compound	theory	remark	form. energy [eV/atom]
melt-quenched amorphous As–Se (51 at.% As and 49 at.% Se)	r2SCAN+D3	a learned potential made the glass	-0.009
amorphous Si72Sc15Ti7Ta6 oxynitride with 37% N	r²SCAN	a learned potential made the glass	-2.262
melt-quenched amorphous SiAlLaON (24.5 at.% Si, 9.1 at.% Al, 2.9 at.% La, 56.5 at.% O and 7 at.% N)	r²SCAN	a learned potential made the glass	-2.788
amorphous Al57Si38Ti5 oxynitride with 37% N	r²SCAN	a learned potential made the glass	-2.289
melt-quenched amorphous Ga–Si–Sb–Se (12 at.% Ga, 13 at.% Si, 7 at.% Sb and 68 at.% Se)	r2SCAN+D3	a learned potential made the glass	-0.351
melt-quenched amorphous silicon tantalum yttrium oxide (Ta/(Si+Ta+Y) = 0.3, Y/(Si+Ta+Y) = 0.07)	r²SCAN	a learned potential made the glass	-2.978
melt-quenched amorphous SiAlON (22.5 at.% Si, 17.7 at.% Al, 36.5 at.% O and 23.3 at.% N)	r²SCAN	a learned potential made the glass	-2.192
melt-quenched amorphous Ge–Sb–Te (35 at.% Ge, 7 at.% Sb and 58 at.% Te)	r2SCAN+D3	a learned potential made the glass	0.033
melt-quenched amorphous As–S (32 at.% As and 68 at.% S)	r2SCAN+D3	a learned potential made the glass	-0.031
melt-quenched amorphous Ge–Sb–Te–Se (18 at.% Ge, 19 at.% Sb, 9.4 at.% Te and 53.5 at.% Se)	r2SCAN+D3	a learned potential made the glass	-0.164
melt-quenched amorphous Ga–Sb–Te (9 at.% Ga, 12 at.% Sb and 79 at.% Te)	r2SCAN+D3	a learned potential made the glass	-0.025
melt-quenched amorphous SiLaON (19.3 at.% Si, 18.6 at.% La, 53.4 at.% O and 8.7 at.% N)	r²SCAN	a learned potential made the glass	-3.061
melt-quenched amorphous silicon scandium oxide (Sc/(Si+Sc) = 0.27)	r²SCAN	a learned potential made the glass	-3.088
amorphous Si47Y38Mg15 oxide	r²SCAN	a learned potential made the glass	-3.273
amorphous Sb18As11Ge10Se61	r2SCAN+D3	a learned potential made the glass	-0.154
amorphous Si76Sr15Ti9 oxynitride with 7% N	r²SCAN	a learned potential made the glass	-2.847
melt-quenched amorphous Sb–Te–Se (16 at.% Sb, 43.7 at.% Te and 40.3 at.% Se)	r2SCAN+D3	a learned potential made the glass	-0.002
amorphous La40Si35Al25 oxide	r²SCAN	a learned potential made the glass	-3.329
amorphous Sb25Si7Se55.1Te12.9	r2SCAN+D3	a learned potential made the glass	-0.175
melt-quenched amorphous silicon aluminum yttrium oxide (Al/(Si+Al+Y) = 0.24, Y/(Si+Al+Y) = 0.18)	r²SCAN	a learned potential made the glass	-3.103
melt-quenched amorphous SiTaON (23.5 at.% Si, 9.2 at.% Ta, 61.9 at.% O and 5.4 at.% N)	r²SCAN	a learned potential made the glass	-2.734
melt-quenched amorphous Ge–Te (26 at.% Ge and 74 at.% Te)	r2SCAN+D3	a learned potential made the glass	0.066
melt-quenched amorphous Ge–Si–Te–S (38 at.% Ge, 16 at.% Si, 16.6 at.% Te and 29.4 at.% S)	r2SCAN+D3	a learned potential made the glass	-0.133
melt-quenched amorphous Sb–Te–Se (20 at.% Sb, 26.4 at.% Te and 53.6 at.% Se)	r2SCAN+D3	a learned potential made the glass	-0.033